DFT results

Mg₃Zr₃N in Fd3̄m, no. 227 was studied in r2SCAN meta-GGA, where its volume equals 18.7 Å³/atom. LaInAs in P4/nmm, no. 129 was studied in r2SCAN+rVV10, where its volume equals 28.2 Å³/atom. ordered HgBr₀.₅Cl₀.₅ in I4mm, no. 107 was studied in r2SCAN+rVV10, where its volume equals 28.4 Å³/atom. Within r2SCAN+rVV10, Ge₃Br₅F in Cm, no. 8 is found to have a volume of 30.5 Å³/atom.